hexagonal La₂O₃ (#164), Co_La defect, charge +3, spin 5/2, about Cs symmetry, nucleus: La with 6 O at 2.33 to 2.63 Å, 3.56 Å from the atom with the most spin by hybrid DFT (HSE06) (remark: hardly checked against measurements for such a metal; a lower, rearranged state exists; the isotropic part lacks core polarization) -> ¹³⁹La isotropic hyperfine coupling constant 2.54 MHz, anisotropic HF constant b of ¹³⁹La (defined by A∥ = a + 2b) 1.39 MHz